Computed values

Crystal; System; Functional; Maximum electron drift velocity [10⁷ cm/s]; Field E at which electron v_d reaches 90% of v_max [kV/cm]; Drop in electron drift velocity from its peak to its value at twice the peak field [%]; v_drift (electrons, F = 100 kV/cm) [10⁷ cm/s]; Average electron energy at 100 kV/cm [eV]; Transient electron drift velocity averaged over the initial 50 nm at 100 kV/cm [10⁷ cm/s]
γ′-GaSe; bands: hse06, direction: fastest, kelvin: 300, field: 100, length: 50; ensemble Monte Carlo (on r2SCAN's valleys corrected by HSE06); 1.06; 13; 9; 0.79; 0.439; 2.36